DFT results

When a (001)-oriented ScYN₂ surface [I4₁/amd, no. 141] (11.6 Å film) is calculated with DFT-LDA, the surface energy σ is 1.3 J/m².

When the (100) surface of D022 MoNi3 [I4/mmm] (7.1 Å film) is calculated with HSE (remark: doubtful: it includes the strain energy of another functional's geometry), the surface energy σ is 2.7 J/m².

We ran PBEsol+U on the (001) surface of Na4UO5 [I4/m] (9.2 Å film) (remark: doubtful: it includes the strain energy of another functional's geometry) and found that its surface energy σ is 0.6 J/m².

We ran r²SCAN on the (010) surface of YHfNi2Al4 [Amm2] (6.1 Å film) and found that its surface energy σ is 1.9 J/m².

We ran N12 on a (100)-oriented ZnNi₈Co₂ surface [C2/m, no. 12] (18.2 Å film) (remark: doubtful: it includes the strain energy of another functional's geometry) and found that its surface energy σ is 2.8 J/m².

We ran GGA-PBEsol on the (110) surface of Sc8C2O [C2/m] (16.8 Å film) and found that its surface energy σ is 1.5 J/m².

We ran PET-MAD-S 1.6 (machine-learned potential) on the (11-20) surface of Pb2SnS2Te [P-3m1] (6.4 Å film) and found that its surface energy σ is 0.5 J/m².

When the (110) surface of Ag3Cu2 [I4/mmm] (7.9 Å film) is calculated with GGA-PBEsol, the surface energy σ is 1.3 J/m².

We ran OFR2 on the (001) surface of Ir5Rh4 [Immm] (22.8 Å film) (remark: doubtful: it includes the strain energy of another functional's geometry) and found that its surface energy σ is 3.1 J/m².

We ran r²SCAN+SOC on a (100)-oriented RhZr₄Ge surface [I422, no. 97] (6.5 Å film) (remark: doubtful: it includes the strain energy of another functional's geometry) and found that its surface energy σ is 2.0 J/m².

We ran PET-OMat-S (machine-learned potential) on the (010) surface of LaYNiCu [Amm2] (11.3 Å film) and found that its surface energy σ is 1.0 J/m².

When a (101̄0)-oriented Zn₅Au surface [P6̄2m, no. 189] (16.5 Å film) is calculated with PET-OMat-S (machine-learned potential), the surface energy σ is 0.8 J/m².

We ran PET-OMat-S (machine-learned potential) on a (100)-oriented PbCsBr₃ surface [Cmcm, no. 63] (6.7 Å film) and found that its surface energy σ is 0.2 J/m².

We ran HSE on a (100)-oriented Ti₂TaSi₃ surface [P2/m, no. 10] (5.6 Å film) (remark: doubtful: it includes the strain energy of another functional's geometry) and found that its surface energy σ is 1.8 J/m².

We ran PET-OMat-S (machine-learned potential) on the (010) surface of TiWNi2Si2 [P21/m] (5.4 Å film) and found that its surface energy σ is 2.5 J/m².

When the (110) surface of TaPdZn2 [P4/mmm] (8.1 Å film) is calculated with SevenNet-0 (machine-learned potential), the surface energy σ is 1.6 J/m².

When the (10-10) surface of FePt5 [P-62m] (4.1 Å film) is calculated with HSE03 (remark: doubtful: it includes the strain energy of another functional's geometry), the surface energy σ is 2.0 J/m².

When the (100) surface of CaMg2Zn9 [C2/m] (4.2 Å film) is calculated with HSEsol (remark: doubtful: it includes the strain energy of another functional's geometry), the surface energy σ is 1.1 J/m².

When a (101̄0)-oriented Zn₆Y₂Ge₃ surface [P6̄2m, no. 189] (12.9 Å film) is calculated with HSE (remark: doubtful: it includes the strain energy of another functional's geometry), the surface energy σ is 1.2 J/m².

When the (100) surface of GdNi4As2 [P42/mnm] (10.8 Å film) is calculated with HSE (remark: doubtful: it includes the strain energy of another functional's geometry), the surface energy σ is 1.2 J/m².

When a (100)-oriented Cu₂Pd₅Sb surface [I4/mmm, no. 139] (10.1 Å film) is calculated with SevenNet-0 (machine-learned potential), the surface energy σ is 1.1 J/m².

We ran WC on a (010)-oriented NbTaSnO₆ surface [Cm, no. 8] (7.7 Å film) (remark: doubtful: it includes the strain energy of another functional's geometry) and found that its surface energy σ is 0.5 J/m².

We ran GGA-PBEsol on a (001)-oriented Sn₃AuSb surface [P2₁/c, no. 14] (5.9 Å film) and found that its surface energy σ is 0.4 J/m².

When a (101̄0)-oriented TlYMg surface [P6̄2m, no. 189] (19.4 Å film) is calculated with r²SCAN, the surface energy σ is 1.3 J/m².